{"formula": "Sc3Ga2Al2N7", "sg": "No. 160", "xc": "r2SCAN+D3(BJ)-ATM", "mean electron effective mass [m_e]": 0.45}
{"formula": "Ag2PtF6", "sg": "No. 164", "xc": "DFT-LDA", "mean electron effective mass [m_e]": 1.06}
{"formula": "BaSr2CaS4", "sg": "No. 65", "xc": "HSE06 hybrid DFT", "remark": "doubtful", "mean electron effective mass [m_e]": 0.42}
{"formula": "B4SbAsP2", "sg": "Pm", "xc": "HSE06 hybrid DFT", "mean electron effective mass [m_e]": 0.30}